[LDA] Ca4ZnAl (space group P4/mmm), (110) surface, 10.4 Å film: electron work function = 3.15 eV
[HSE06] Ga2PdSc4Zn, (11-20)-oriented film, approx. thickness: 9 Å, orientation: {110} (parent cubic basis), substitution: In for outermost Ga: electron work function = 3.81 eV
[r²SCAN+SOC] (11-20) rhombohedral C3Nb2TaTi surface (space group R3m, rhombohedral), 6.2 Å slab: electron work function = 3.51 eV
[HSE06] FeNi5 (space group P4/mmm), (110) surface, 3.5 Å film (remark: doubtful): electron work function = 4.40 eV
[r2SCAN] (110) cubic AlMgNiRu surface (space group F-43m, cubic), 4.2 Å slab: electron work function = 3.98 eV
[PBEsol] (11-20) trigonal C3CrMoW surface (space group P3m1, trigonal), 7.1 Å slab: electron work function = 4.48 eV
[HSEsol] (110) tetragonal Ir2VZn surface (space group P4/mmm, tetragonal), 3.9 Å slab: electron work function = 5.04 eV
[HISS+SOC] CY3, (11-20)-oriented film, thickness of about 7 Å, with substitution of the outermost Y by Sc: electron work function = 2.83 eV
[vdW-DF-cx] (110) cubic LiRuSiTa surface (space group F-43m, cubic), 14.8 Å slab: electron work function = 3.43 eV
[rev-vdW-DF2] (100) tetragonal In5Nb2 surface (space group P4/mbm, tetragonal), 15.0 Å slab: electron work function = 4.37 eV
[LDA] AlSn4, (001) film, about 13 Å thick, with Pb for the outermost Sn: electron work function = 3.94 eV
[PBEsol] (11-20) hexagonal CoMg2Sn surface (space group P6_3/mmc, hexagonal), 8.8 Å slab: electron work function = 4.19 eV
[HSE06] (100) monoclinic Mo7V5 surface (space group C2/m, monoclinic), 6.5 Å slab: electron work function = 4.78 eV
[r²SCAN+SOC] (110) tetragonal AgIn4Mg5 surface (space group P4/mmm, tetragonal), 4.6 Å slab (remark: doubtful): electron work function = 3.89 eV
[HSE06] Y3Sb2Se (space group P-3m1), (11-20) surface, 6.4 Å film: electron work function = 3.51 eV
[PBEsol] TaCoNi2, (100) film, about 7 Å thick, with Ru for the outermost Co: electron work function = 4.68 eV
[MS0] (11-20) trigonal HfN3NbTi surface (space group P3m1, trigonal), 9.3 Å slab: electron work function = 3.04 eV
[r²SCAN+D3(BJ)] (100) tetragonal Ge2RuZr2 surface (space group P4/mbm, tetragonal), 9.7 Å slab: electron work function = 3.97 eV
[HSE12] rhombohedral S8TaZr3 (space group R-3m, rhombohedral), nanosheet, 1 ML: electron work function = 5.19 eV
[PBEsol] (101) tetragonal BiO2Sc2 surface (space group I4/mmm, tetragonal), 10.5 Å slab: electron work function = 2.79 eV
[HSE06] (100) tetragonal Ag4BaPd2 surface (space group I4/mmm, tetragonal), 3.5 Å slab: electron work function = 4.51 eV
[vdW-DF-cx] Mo2NbV6, (001)-oriented film, thickness: approx. 9 Å, indexing: ordered cell, substitution: Ti for outermost V: electron work function = 2.73 eV
[mBEEF] (110) tetragonal MoNb4 surface (space group I4/m, tetragonal), 5.1 Å slab: electron work function = 3.87 eV
[r2SCAN] (11-20) hexagonal AgCo3 surface (space group P-6m2, hexagonal), 6.4 Å slab: electron work function = 4.34 eV
[r²SCAN+SOC] (110) tetragonal InIrY2 surface (space group P4/mmm, tetragonal), 9.7 Å slab: electron work function = 3.47 eV
[PBEsol] Mg2RhAl3 (space group P63/mmc), (10-10) surface, 9.1 Å film: electron work function = 3.92 eV
[r2SCAN] Cu3O6Sr2Y, (101)-oriented film, thickness: approx. 11 Å, indexing: ordered cell, substitution: Ag for outermost Cu: electron work function = 3.75 eV
[HSE12s] (100) tetragonal FeNi5Pd2 surface (space group I4/mmm, tetragonal), 9.1 Å slab: electron work function = 4.16 eV
[PBEsol] (001) monoclinic Fe2Ni6Pd surface (space group C2/m, monoclinic), 14.3 Å slab: electron work function = 4.61 eV
[r²SCAN+SOC] IrRhAl4 (space group C2/m), (010) surface, 5.4 Å film: electron work function = 4.75 eV
[PBEsol] (11-20) trigonal Au3CuIn2Sn3 surface (space group P3m1, trigonal), 4.6 Å slab: electron work function = 4.36 eV
[HSE12s] (110) tetragonal FeHf4Si surface (space group P4/mcc, tetragonal), 9.0 Å slab: electron work function = 3.29 eV